With PBEsol, we obtain for the (010) surface of Sc7Co2Se2 (Imm2) (13.8 Å film) a near-Fermi-level density of states (DOS, window half-width ≈ 0.2 eV) of 0.979 states/eV per atom.
With rVV10, we obtain for a neutral Se vacancy (next to 1 Ti and 2 Zr) in Zr2TiSn2Se10 (C2/m) (30-atom cell, from the pure elements) an energy of formation of 2.12 eV.
With HISS, we obtain for MoV3S8 (P1) a maximum local spin moment of 1.417 μB.
With r²SCAN, we obtain for NiSr4O6 (R-3c) a cell length a of 9.573 Å and a unit-cell edge length c of 11.82 Å.